Crystal; Case; Method; Remark; Result
short-circuited RuAl(110)/wurtzite ZnO(0001)/RuAl(110) capacitor; 8 cation planes thick, CsCl-type RuAl strained to fit the film, abrupt single-domain model, at the interface that the polarization points away from; r2SCAN+rVV10; "not checked against measurements; the electrode is strained by up to 6.2%; an electrode reconstructed"; "areal density of contacts from the film's O to the electrode's Al 11.1 per nm²; shortest length of contacts from the film's O to the electrode's Al 1.87 Å; mean length of contacts from the film's O to the electrode's Al 1.91 Å; areal density of contacts from the film's Zn to the electrode's Al 2.2 per nm²; shortest length of contacts from the film's Zn to the electrode's Al 2.72 Å; mean length of contacts from the film's Zn to the electrode's Al 2.72 Å"
shorted capacitor of polar (Pca21) Hf0.5Zr0.5O2 (001) on Ti-ended TiN(111) and under Al(111); 8 cation planes thick, ordered alloy, rock-salt TiN and fcc Al strained to fit the film, abrupt single-domain model, polarization counted from cubic fluorite, polarized toward the top interface, at the interface that the polarization points toward; r2SCAN+rVV10; "not checked against measurements; the top electrode is strained by up to 6.9%; an electrode reconstructed"; "areal density of contacts from the film's O to the electrode's Al 7.6 per nm²; shortest length of contacts from the film's O to the electrode's Al 1.88 Å; mean length of contacts from the film's O to the electrode's Al 1.89 Å; areal density of contacts from the film's Hf to the electrode's Al 15.1 per nm²; shortest length of contacts from the film's Hf to the electrode's Al 2.91 Å; mean length of contacts from the film's Hf to the electrode's Al 3.07 Å"